First-principles data

Pt<sub>8</sub>PSe<sub>7</sub> in R3m, no. 160
functional: r2SCAN
calculated density: 10.97 g/cc
ΔE vs. competing phases: 79 meV atom⁻¹
cohesive energy (E<sub>coh</sub>): 4.51 eV per atom
density of states at the Fermi level: 0.41 per eV per atom

NaPd<sub>3</sub> in P6<sub>3</sub>/mmc, no. 194
functional: r2SCAN
calculated density: 9.05 g/cc
ΔE vs. competing phases: 131 meV atom⁻¹
cohesive energy (E<sub>coh</sub>): 3.34 eV per atom
density of states at the Fermi level: 0.98 per eV per atom